Calculated properties

Cu3PS4 in Pmn21, Se substituting for S (site 1 of 3), 1 in 16 / r²SCAN+D3(BJ)-ATM / calculated maximum gap around the Fermi energy 1.318 eV / calculated energy of the lowest unoccupied state relative to the highest occupied state 1.318 eV
TiCrC₂ in P6₃/mmc / r²SCAN+rVV10 / density of states within about 0.4 eV of the Fermi energy 0.213 states/eV per atom
Pb₂Sn₂S₃Te in P-1, neutral Sn monovacancy, 32-atom supercell, elemental reference states / HSE06 hybrid DFT (remark: doubtful: it includes the strain energy of another functional's geometry) / formation energy E_f 0.66 eV
TiCu₂, (10-10) surface slab, thickness ≈ 7 Å, Ir substituted for the outermost Cu / HSE06 hybrid DFT / density of states within about 0.2 eV of the Fermi energy 0.604 states/eV per atom
Ru₂RhAl₃(10-10) slab in P-3m1, 7.3 Å slab / WC / calculated E_g 0.00 eV
PtNi4 in I4/m, (110) surface, 8.0 Å film / EAM (force field) / surface energy per unit area 2.37 J/m^2
Mg₂WMoO₆ in R3 / HSE06 hybrid DFT / maximum spin magnetic moment on a single atom 2.385 μ_B
scheelite-type NaReO₄ / HSE06@PBE / calculated E_g 5.18 eV
VCr in Imma, (001) surface, 8.3 Å film / r2SCAN meta-GGA / calculated E_g 0.00 eV
CsBaIrH₆ in F-43m, Sn substituting for Ir, 1 in every 8 substituted / TASK / net spin magnetisation per cell 1.013 μ_B / maximum spin magnetic moment on a single atom 0.025 μ_B
RbMgCrF6 in P312, (11-20) surface, 5.2 Å film / r²SCAN+rVV10 (remark: doubtful: it includes the strain energy of another functional's geometry) / surface energy per unit area 0.76 J/m^2
Sc₉Bi₃CN₂ in P-3m1 / TM (remark: doubtful: it includes the strain energy of another functional's geometry) / formation energy from the elements -0.96 eV atom⁻¹
MnAgAl₂(110) slab in P4/mmm, 3.9 Å slab / MS-B86bl (remark: doubtful: it includes the strain energy of another functional's geometry) / surface energy per unit area 1.37 J/m^2
Ba₃CaFe₂O₉ in P-3m1, Ga substituting for Fe, 1 in every 6 substituted / HSE06 hybrid DFT / calculated maximum gap around the Fermi energy 0.953 eV / calculated energy of the lowest unoccupied state relative to the highest occupied state 0.593 eV / net spin magnetisation per cell 1 μ_B / maximum spin magnetic moment on a single atom 2.816 μ_B
MnRe₅Cd₂Ge₄ in Cmmm / DFT (PBEsol) (remark: not the ground state) / bulk modulus K 172 GPa
ZrCuAl in P-6m2 / PET-MAD-S 1.6 (machine-learned potential) / elastic stiffness c44 75.66 GPa / ν_H 0.267 / polycrystalline longitudinal elastic wave velocity v_l 5.554 km/s / v_t (polycrystal) 3.130 km/s / Θ_D (elastic) 403.8 K